crystal & symmetry & case & measured & theory & result \\
\hline
LiBSe$_{2}$ & I-42d, no. 122 & at 4.5 GPa & - & r2SCAN+D3(BJ) & theoretical min. direct gap 2.034 eV \\
CaZrO$_{3}$ (calcium zirconate) & R-3, no. 148 & - & CaZrO3 (Pnma): thermal conductivity = 4.6 W/(m K) (commercial dielectric ceramic grade) & PET-OMat-S (machine-learned potential) & lowest zone-center optical phonon frequency (negative if imaginary) 147.6 1/cm; Tr(κ$_{L}$)/3 at 300 K 8.050 W m-1 K-1; κ$_{ph}$(300 K) perpendicular to the c axis 8.747 W m-1 K-1; lattice thermal conductivity parallel to c (300 K) 6.656 W m-1 K-1; isotropic average of the lattice thermal conductivity tensor at 300 K in the absence of isotopic disorder 8.127 W m-1 K-1 \\
InAl$_{2}$P$_{2}$Sb & Cm, no. 8 & - & - & DFT (r2SCAN) & volume 24.8 Å3/atom \\
Ir$_{3}$ZnGa$_{2}$ & P4/mmm, no. 123 & - & - & DFT (PBEsol) & lowest zone-center optical phonon frequency (negative if imaginary) 64.40 1/cm \\